r²SCAN run on fluorinated anatase TiO2(001), with 4.7 terminal F per nm², recoil ejection of Ti from the surface, outward normal impulse on the titanium atom, bound to the surface via 5 oxygen neighbors and recessed 1.67 Å from the highest atom, 1.28 nm² simulation cell at 0 K finished: mean Ti-O bond length between it and the substrate before the kick = 1.89 angstrom, q(Ti) of the kicked atom (Bader partitioning, before recoil) = 2.24 e, avg. Bader charge (bonded O neighbors, pre-kick) = -1.11 e